DFT results

Formula, System, Theory, B–O distance to the leaving group [Å], Imag. freq. (abs. value) [cm^-1], Length of the partially formed B-O bond [Å], "∠(forming bond, bond to LG) [deg]"
first transition state in the aqueous cleavage of the B-O bond of B(OH)F-OSi(OH)3 (a cluster model of borosilicate glass) by OH⁻, "3 further explicit waters, etchant at 1 mol/L, associative path; at this point: B-O forms and H transfer", B3LYP-D4/C-PCM, 1.385, 235, 2.037, 98